{"compound": "SrPtMg2Si", "space_group": "I4mm", "method": "GGA-PBEsol", "lowest q = 0 optical phonon frequency ν_opt (minus sign if imaginary) [1/cm]": 91.43, "phonon resistivity ρph perpendicular to c at T = 300 K [μΩ·cm]": 25.60, "ρc (phonon-limited, 300 K) [μΩ·cm]": 7.433, "electron-phonon coupling strength λ": 0.270, "electron mean free path at 300 K [nm]": 12.83}
{"compound": "Ni6InSb", "space_group": "P-6m2", "method": "GGA-PBEsol", "lowest q = 0 optical phonon frequency ν_opt (minus sign if imaginary) [1/cm]": 101.2}